Simulation summary

With PBEsol, we obtain for the step along [001] on the (110) surface of Cu [Fm-3m, cubic] (unreconstructed, one layer high) (remark: the same calculation in r2SCAN+rVV10 missed its lab check; not converged with the slab's thickness or the k-mesh; sensitive to numerical error, as the lowest step costs so little) a ratio of this step's formation energy per unit length to that of the step along [1-10] of 15.89. Calculations on a pair made of a Fe-on-Ga substitution and a Mg-on-Ga substitution in beta-Ga2O3 [C2/m, monoclinic] (charge -1, spin 5/2, on the Ga site with 6 O at a mean 2.00 Å and the Ga site with 6 O at a mean 2.00 Å, about C1 symmetry, nucleus: O with 1 Ga at 1.81 Å, 1 Fe at 1.89 Å and 1 Mg at 2.04 Å, 1.89 Å from the atom with the most spin) with PBEsol on HSE06 geometries yield a ¹⁷O isotropic hyperfine coupling constant of -13.8 MHz, an axial component of the ¹⁷O hyperfine tensor, (A∥ − A_iso)/2 of -1.70 MHz, a ¹⁷O nuclear quadrupole coupling e²Qq/h of -3.73 MHz and an atomic spin population (Voronoi partitioning) of 0.238 electrons. Calculations on a double Cl substitution at adjacent upper and lower Se sites of an isolated 2H-WSe2 monolayer with rev-vdW-DF2 (remark: such values missed their lab check) yield a (2+/+) double donor level above the valence band of 0.12 eV, a (2+/+) double donor level below the conduction band of 1.48 eV, a Fermi-level position of the +2/+1 charge-state transition, with the vacuum level as zero of -5.19 eV, a (+/0) donor level above the valence band of 0.40 eV, a (+/0) donor level below the conduction band of 1.20 eV and a Fermi-level position of the +1/0 charge-state transition, with the vacuum level as zero of -4.92 eV. Calculations on the addition WO2Cl2(g) + HF(g) → WO(OH)Cl2F(g) with transition-state theory with Eckart tunneling on PW6B95-D3(BJ)//ωB97X-D3(BJ) (remark: not checked against measurements; part of the path wasn't followed, so the barrier may be higher; may be far slower at low pressure) yield a log10 rate constant (cm3 molecule-1 s-1, 100 °C, high-P limit) of -17.5, a log10 rate constant (cm3 molecule-1 s-1, 200 °C, high-P limit) of -16.6, a log10 rate constant (cm3 molecule-1 s-1, 300 °C, high-P limit) of -16.0 and a log10 rate constant (cm3 molecule-1 s-1, 400 °C, high-P limit) of -15.6. Calculations on a pair made of a Nb-on-Zr substitution and the O vacancy in monoclinic ZrO2 (charge -1, spin 1, on the O site with 4 Zr at a mean 2.21 Å, about C1 symmetry, nucleus: O with 3 Zr at 2.17 to 2.19 Å and 1 Nb at 2.24 Å, 2.24 Å from the atom with the most spin) with r2SCAN on HSE06 geometries yield a ¹⁷O nuclear quadrupole coupling e²Qq/h of 0.61 MHz and an atomic spin population (Voronoi partitioning) of 0.066 electrons. Calculations on an O atom (bonded to 3 In and 1 Ga; 3.12 Å from the defect) at an O vacancy holding one H (charge -1; as H on metal; the missing O was bonded to 1 In, 1 Ga and 1 Zn; nearest metals In at 1.8 Å, Zn at 2.1 Å, Ga at 2.3 Å, In at 3.2 Å and In at 3.3 Å) in non-crystalline In–Ga–Zn oxide with [In]:[Ga]:[Zn] = 2:3:1 with HSE06 on r2SCAN geometries (remark: such values missed their lab check; a learned potential made the glass; it may ionize in a larger cell; metals trap two of the electrons, and in HSE06 such forms are almost never as stable as charge +1; includes a lasting rearrangement of the glass) yield a C_Q(¹⁷O) of 2.78 MHz. Calculations on the cleavage of the Ti–O bond by H2SO4 in water for the Ti(OH)3-OTi(OH)3 cluster model of TiO2 (3 further explicit waters, etchant at 1 mol/L, its parts already together, a path on which the metal first binds the new group) with PBE0-D3(BJ)/SMD//B3LYP-D4 (remark: this method missed its lab check; no saddle was found, so a constrained structure stands in for it; includes the metal's uptake of water; the metal may hold too few waters; forms with a further bridge, which can be much lower, were left out) yield a ΔG‡(TS1) vs. separated reactants (Ti–O formation, 25 °C) of -11.8 kJ mol⁻¹. With HSE06, we obtain for a Gd-on-Zn substitution in zincblende ZnS (remark: this method missed its lab check) an upper limit of the stable charge-state range of 1 e and a lower limit of the stable charge states of 0.00 e.